DFT results

We ran DFT-r2SCAN on Mg2CdSnTe4 in P2/m and found that its formation energy from the elements is -0.64 eV per atom.

When RhNi2Mg3 in P4/mmm is calculated with MACE-MPA-0 (machine-learned potential), the Voigt–Reuss–Hill shear modulus is 45.35 GPa, the Young's modulus (Voigt–Reuss–Hill average) is 116.7 GPa, the elastic stiffness constant C11 is 121.6 GPa, the elastic stiffness constant C12 is 77.86 GPa, the elastic stiffness constant C13 is 70.58 GPa and the elastic stiffness constant C33 is 136.9 GPa.

When BaAgI3 in C2/m is calculated with DFT-r2SCAN, the effective mass of electrons is 0.35 mₑ.

We ran DFT-r2SCAN on CuInSn2O6 in R3 and found that its density is 6.872 g/cc, its avg. NN distance rNN is 2.043 Å, its a is 5.394 Å, its lattice parameter c is 14.72 Å and its mean distance between the indium site and the 6 closest atoms is 2.207 Å.